Crystal; Symmetry; Case; Method; Remark; Lowest phonon frequency (over a small supercell's wavevectors without the translations, negative if imaginary, at 15% tensile strain) [THz]; Lowest phonon frequency (over a small supercell's wavevectors without the translations, negative if imaginary, at 22.5% tensile strain) [THz]
WC; P-6m2; WC-type structure, under a constant hydrostatic pressure of 4 GPa, in tension along [0001], other stresses relaxed, stress and strain counted from the hydrostatic state; r²SCAN; past the first instability in r2SCAN; -8.01; -11.55